Simulation summary

I41/amd TiO2 (anatase) as a freestanding (101) slab 6 cation layers thick, (2×1) surface supercell, unpassivated, 2 Ga_Ti + 1 V_O per 39 Å², dopants in the top cation layer | LDA on r²SCAN+rVV10 geometries (remark: the same calculation in r2SCAN+rVV10 missed its lab check) | segregation energy per Ga atom from the film center, negative if favored -0.347 eV per Ga
isolated ZnO(0001) slab of 7 cation planes built from the P6_3mc wurtzite phase, 2×2 cell, with 2 × (OH⁻ added on the positive face and H⁺ added on the negative face), doped with 1 Ga for Zn and 1 N for O per 36 Å² cell, dopants in the outermost cation layer at the polarization's negative face | PBEsol on r²SCAN+rVV10 geometries (remark: the same calculation in r2SCAN+rVV10 missed its lab check) | segregation energy per Ga atom from the film center, negative if favored -1.151 eV per Ga